Computed values

| Compound | Space group | Case | Method | Remark | Formation energy per atom [eV/atom] |
|---|---|---|---|---|---|
| SrMg4Ti | P-6m2 | - | PBE | doubtful: it includes the strain energy of another functional's geometry | 0.2 |
| WMo2VS8 | P3m1 | - | r2SCAN | doubtful: it includes the strain energy of another functional's geometry | -1.0 |
| Ga2PSb | Pmm2 | - | PBEsol | - | -0.2 |
| AlGa3O6 | Cm | - | rSCAN | doubtful: it includes the strain energy of another functional's geometry | -2.4 |
| Li2PbIn | P4/mmm | - | PBE | - | -0.3 |
| PbZn3S4 | R3m | - | PBE | - | -0.6 |
| Re4Ag | I4/mmm | - | PBE | doubtful: it includes the strain energy of another functional's geometry | 0.4 |
| Hg2CuP | Cmcm | - | PBE | doubtful: it includes the strain energy of another functional's geometry | 0.2 |
| Cu2PbSnS5 | P3m1 | - | vdW-DF-cx | - | -0.3 |
| Co2NiAl6 | P-3m1 | - | PBEsol | - | -0.3 |
| EuGdBr5 | C2/c | - | PBE+U | - | -2.3 |
| CoAuTe4 | P2_1/c | - | PBEsol | doubtful | -0.1 |
| NiCoC2O6 | R-3 | - | LDA | - | -1.4 |
| GaAl2N3 | Cm | Cm order with 39% unlike pairs | PBEsol | - | -1.2 |
| CoNi3Si4 | Pm | - | SevenNet-0 (machine-learned potential) | - | -0.5 |
| NbMoN2 | P-3m1 | - | PET-OMAD-S (machine-learned potential) | - | -0.9 |